DFT results

Formula	Case	Method	Remark	Arrhenius activation energy of the reaction from the adsorbed state (400 °C) [eV]	Log10 of the rate constant of the reaction from the adsorbed state in s⁻¹ (400 °C)	Log10 of the reverse rate constant in s⁻¹ (400 °C)	Log10 of the reaction probability per collision (400 °C)
non-crystalline Si3N4 with 4.3 surface NH2 and 4.3 surface NH per square nanometer	reaction N-H* + MoO2Cl2 → N-MoO2Cl* + HCl at a full inhibitor layer of CF3C2H4SH (bound by CF3C2H4SH + NH2* → C3H4SF3* + NH3; 3.4 per nm²), less one molecule per cell,, surface cell area 1.16 nm², p = 10 Pa	transition-state theory on HSE06-D3(BJ)//r2SCAN+rVV10	not checked against measurements; a lower path may exist; its edge-sharing tetrahedra may be unusually reactive; one patch of a glass that a learned potential made; the reference layer relaxed to a lower form; the slab has a lower form; with estimated vibrations	0.92	6.4	11.4	-5.0